1. InSb (F-43m) with Sn on 3.12% of the In sites (4.5×10²⁰ cm⁻³), periodic array of neutral dopants, at the undoped r2SCAN+rVV10 lattice, no spin-orbit coupling: DFT (r2SCAN) (remark: not checked against measurements) band velocity relative to the undoped band's (corrected for the array's band folding, at the Fermi surface) 1.01, spectral weight kept by the unfolded band (at the Fermi surface) 95 %, share of the band on Sn (at the Fermi surface) 7.7 %, share of the band on the replaced atom before doping (at the Fermi surface) 1.7 %